## orthorhombic PdAgCuS4 (space group Imma), at 1.5 GPa
WC results
remark: doubtful: the average over energy may be far from the value at the Fermi level itself, and can even change the other way
density of electronic states g(E) within roughly 0.4 eV on either side of the Fermi level: 0.490 states/eV per atom

## monoclinic Cr3WTi2C6 (space group C2/m), -4.5% [010] uniaxial strain, lateral dimensions fixed
r²SCAN results
density of electronic states g(E) within roughly 0.4 eV on either side of the Fermi level: 0.410 states/eV per atom
spin polarisation of the electronic states near the Fermi level: 37.92 %
largest local spin magnetic moment μ_spin: 2.142 μB
strain-induced change in total energy: 33.89 meV atom⁻¹
uniaxial stress σ (positive in tension): -25.52 GPa